Simulation summary

When an O atom (bonded to 2 Si at 1.61 to 1.62 Å with an angle of 145°; 5.3 Å into the amorphous SiO2 from the interface) in a stack of SiO2 on Si(001) is calculated with HSE06 ΔSCF (remark: atoms' shifts narrowly missed their lab check; one small model of the interface), the O 1s core-level shift with respect to the mean binding energy in the a-SiO2 interior is 0.06 eV.

We ran r2SCAN ΔSCF on HSE06 geometries on an O atom (bonded to 2 Si at 1.63 to 1.71 Å and 1 Y at 2.41 Å; 1.2 Å into the amorphous SiO2 from the interface) in a stack of amorphous Y2O3 on amorphous SiO2 (remark: atoms' shifts narrowly missed their lab check; one small model of the interface; includes this model's interface dipole) and found that its O 1s core-level shift with respect to the mean binding energy in the a-Y2O3 interior is 3.01 eV.